Calculated properties

In5GaNAs5 (P1), Sn substituting for In (site 5 of 5), 1 in 10 / r2SCAN+SOC / calculated gap between filled and empty levels: 0.000 eV